First-principles data

orthorhombic MgSeO4 [Cmcm] was studied in optB86b-vdW, where its magnetization M equals 0.00 μB per atom.
a tetragonal Zn4BeS5(120) slab [I-4] was studied in r2SCAN meta-GGA, where its surface formation energy equals 0.56 J/m².
Within r2SCAN meta-GGA, hexagonal Ti3Rh2Cd3 [P-62m] is found to have a mean atomic volume of 17.2 Å³/atom.
Within r2SCAN meta-GGA, tetragonal LaMg4Rh2 [P4_2/mnm] is found to have a formation energy from the elements of -0.45 eV per atom.
pyrite-type MgTe2 was studied in G0W0@r2SCAN, where its computed G₀W₀ quasiparticle band gap equals 2.14 eV.
Within r2SCAN meta-GGA, triclinic KSnO2 [P-1] is found to have a high-frequency dielectric constant ε_∞ (r2SCAN) of 3.55.
rhombohedral Cd2In2O5 [R3m] was studied in an optimally tuned hybrid (PBE-based), where its short-range HFX fraction α_SR (tuned) equals 24.4 % and its spread of the Wannier function used for tuning equals 1.12 Å².
Within r2SCAN+rVV10, SrScBi [I4/mmm] is found to have a mean atomic volume of 31.4 Å³/atom.
monoclinic Ti2W2C3 [C2/m] was studied in r2SCAN meta-GGA, where its elastic shear modulus equals 166 GPa and its tensile modulus equals 411 GPa.
Within r2SCAN meta-GGA, monoclinic Ni3PtSb8 [P2/m] is found to have a bulk modulus K of 99 GPa.
Within r2SCAN meta-GGA, M-SmTaO4 is found to have a formation energy from the elements of -3.53 eV per atom.
a monoclinic Ba7TiO2(O2)7(100) slab [Cm] was studied in DFT (PBEsol) (remark: may be polar), where its surface formation energy equals 0.47 J/m².